crystal, space group, system, method, remark, electronic density of states near the Fermi level (within about 0.2 eV) [states/eV per atom]
MgRhCuSn, F-43m, "(110) surface, 6.7 Å film", r²SCAN+SOC, doubtful, 0.481